In<sub>4</sub>Co (I4/mmm) / r²SCAN / density of states N(E) averaged over approximately E<sub>F</sub> ± 0.2 eV 0.589 states/eV per atom